Computed values

| formula | system | theory | remark | result |
|---|---|---|---|---|
| F_i at the NiSi2(111)/3C-SiC(111) CSL interface (both surfaces Si-terminated) | 1 solute per 1.13 nm², 9:13 surface unit cell match, twist angle 13.9°, SiC strain 2.9% and 2.9% | RPBE | the same calculation in r2SCAN missed its lab check; an idealized interface, with no sites tried inside the SiC; the conductor would break within itself first | Rice-Wang change in the work of separation per solute atom (negative if embrittling) (solute on the NiSi2 fracture surface) -1.69 eV |
| Sb at the (10-11)[1-210] symmetric tilt grain boundary in hcp Ru | one solute atom per 0.66 nm² | r2SCAN meta-GGA | only its sign was checked against measurements | Rice-Wang change in the work of separation per solute atom (negative if embrittling) (solute at its most stable site on either fracture surface) -3.03 eV; change in the work of separation per area (solute at its most stable site on either fracture surface) -0.74 J/m² |
| Ca solute at the Σ5(310)[001] STGB in fcc Cu | Γ = 1/0.81 atoms/nm² | RPBE | only its sign in r2SCAN was checked against measurements | Rice-Wang change in the work of separation per solute atom (negative if embrittling) (solute at its most stable site on either fracture surface) -0.54 eV |
| C-for-Si substitution at the coincidence interface of Ti(0001) on tetragonal MoSi2(110) | interfacial solute density of one atom per 0.71 nm², 4:9 surface cells in coincidence at 0.1°, titanium layer strained by 2.8% and 2.5% | RPBE | the same calculation in r2SCAN missed its lab check; an idealized interface, with no sites tried inside the Ti; a lower structure may exist; a lower, rearranged form isn't counted; the conductor would break within itself first | Rice-Wang change in the work of separation per solute atom (negative if embrittling) (solute on the MoSi2 fracture surface) 0.56 eV |
| Y at the Cu(111)/bcc Ta(110) coincidence interface | interfacial solute density of one atom per 0.78 nm², 14:10 surface cells in coincidence at 10.2°, tantalum layer strained by 3.1% and -2.7% | RPBE | the same calculation in r2SCAN missed its lab check; an idealized interface, with no sites tried inside the Ta; the conductor would break within itself first | Rice-Wang change in the work of separation per solute atom (negative if embrittling) (solute on the Cu fracture surface) -0.48 eV |
| Si solute at the Σ19 (116)/[1-10] symmetrical tilt grain boundary of bcc W | Γ = 1/0.62 atoms/nm² | r2SCAN meta-GGA | only its sign was checked against measurements | Rice-Wang change in the work of separation per solute atom (negative if embrittling) (solute left where the cleavage finds it) -0.42 eV; change in the work of separation per area (solute left where the cleavage finds it) -0.11 J/m² |
| indium segregated at the Mo(110)∥Ru(0001) coincidence interface | interfacial solute density of one atom per 1.05 nm², 15:16 surface cells in coincidence at 24.7°, ruthenium layer strained by 3% and 0.9% | r2SCAN meta-GGA | this method missed its lab check; an idealized interface, with no sites tried inside the Ru | Rice-Wang change in the work of separation per solute atom (negative if embrittling) (solute on the Ru fracture surface) -1.34 eV; change in the work of separation per area (solute on the Ru fracture surface) -0.20 J/m² |
| Rh-doped Σ13 (510)[001] symmetric tilt grain boundary in bcc Mo | Γ = 1/0.76 atoms/nm² | r2SCAN meta-GGA | only its sign was checked against measurements | Rice-Wang change in the work of separation per solute atom (negative if embrittling) (solute left where the cleavage finds it) -0.66 eV; change in the work of separation per area (solute left where the cleavage finds it) -0.14 J/m² |
| magnesium at the coincidence-lattice interface of iridium (111) with the tantalum-terminated (0001) face of WC-type TaN | 1 solute per 1.02 nm², 16:13 surface unit cell match, twist angle 13.9°, TaN strain 2.7% and 2.7% | r2SCAN meta-GGA | this method missed its lab check; an idealized interface, with no sites tried inside the TaN; the host has moments that may be an artifact; the conductor would break within itself first | Rice-Wang change in the work of separation per solute atom (negative if embrittling) (solute on the Ir fracture surface) -0.73 eV; change in the work of separation per area (solute on the Ir fracture surface) -0.11 J/m² |
| Ag at the Ru(0001)/TiN(111) coincidence interface with Ti-terminated TiN | 1 solute per 1.01 nm², 16:13 surface unit cell match, twist angle 13.9°, TiN strain 0.3% and 0.3% | r2SCAN meta-GGA | this method missed its lab check; an idealized interface, with no sites tried inside the TiN; the conductor would break within itself first | Rice-Wang change in the work of separation per solute atom (negative if embrittling) (solute on the Ru fracture surface) -1.18 eV; change in the work of separation per area (solute on the Ru fracture surface) -0.19 J/m² |
| Zr on an interfacial Si site (coincidence interface, Si-terminated CoSi2(111) / Ta-terminated WC-type TaN(0001)) | 1 solute per 0.86 nm², 7:12 surface unit cell match, twist angle 10.9°, TaN strain -2.2% and -2.2% | DFT (PBEsol) | the same calculation in r2SCAN missed its lab check; an idealized interface, with no sites tried inside the TaN; the conductor would break within itself first | Rice-Wang change in the work of separation per solute atom (negative if embrittling) (solute on the TaN fracture surface) 3.12 eV |
| Cu at the coherent interface of Ir(111) with Ru(0001) | one solute atom per 0.77 nm², matched at 1:1 surface cells, rotated by 0°, Ru strained by 0.5% and 0.5% | DFT (PBEsol) | the same calculation in r2SCAN missed its lab check; an idealized interface, with no sites tried inside the Ru; the conductor would break within itself first | Rice-Wang change in the work of separation per solute atom (negative if embrittling) (solute on the Ru fracture surface) -0.02 eV |